Computed values

When K2Tl3InBr6 in C2, no. 5 (under biaxial strain of +1% in the (001) plane) is calculated with r2SCAN meta-GGA, the largest Br–ligand distance in the first coordination shell is 3.383 angstrom and the strain along the (001) plane normal is -1.454 %.
We ran DFT-LDA on SrTi2N3 in Immm, no. 71 (remark: doubtful: it includes the strain energy of another functional's geometry) and found that its ΔE_f is -1.8 eV per atom.
We ran r2SCAN meta-GGA on Pd2Cd5Au in Cmmm (remark: doubtful: the cell and its end members may not have kept one structure) and found that its PdAu3–PdCd3 mixing energy (I4/mmm endmembers as reference) is -50.65 meV atom⁻¹.
Experiment gives unstrained MgSe (zincblende, F-43m) a band gap of 4.0 eV. When zinc-blende magnesium selenide ((110) biaxial strain, ε_∥ = +3%, ε_⊥ = 0) is calculated with TASK, the computed band gap is 4.7 eV.
When BiSb3Se6 in Pm is calculated with SCAN+rVV10, the computed band gap is 0.2 eV.
When La2Ge2Te in R-3m, no. 166 is calculated with PET-OMAD-S (machine-learned potential), the K_0 is 58 GPa.
We ran MS-B86bl on MoNiGe2 in P4mm, no. 99 (lattice fixed to that of MoNiCu2) (remark: doubtful: the average over energy may be far from the value at the Fermi level itself, and can even change the other way) and found that its mean density of states in a window of roughly ±0.2 eV centred on E_F is 0.525 states/eV per atom.
When Mg6S5 in C2/m, no. 12 is calculated with r2SCAN meta-GGA, the density is 2.494 g/cc, the average distance from each atom to its closest neighbor is 2.562 angstrom, the lattice parameter a is 6.301 angstrom, the length of lattice vector b is 10.91 angstrom, the length of lattice vector c is 6.292 angstrom and the angle β between the conventional lattice vectors a and c is 109.5 degrees.